DFT results

Ga6Se5S (P3m1); r2SCAN+D3(BJ) (remark: without LO-TO splitting); highest phonon wavenumber at q = 0 (without LO–TO splitting) 331 cm-1
ZrCdCu2S2Se2 (Fmm2); GGA-PBEsol (remark: doubtful); hole conductivity effective mass (directional harmonic mean) 0.972 m_0